Simulation summary

crystal & space group & case & functional & result \\
\hline
cubic InTi & Pm$\bar{3}$m & - & LDA & near-Fermi-level density of states (DOS, window half-width ≈ 0.2 eV) 1.681 states/eV per atom; ⟨v$_F$⟩ 2.255 10⁵ m/s; maximum local spin moment 0.001 Bohr magnetons \\
InH2F & P4/mmm & -1.5% uniaxial strain along [001] & optB86b-vdW & near-Fermi-level density of states (DOS, window half-width ≈ 0.2 eV) 0.065 states/eV per atom \\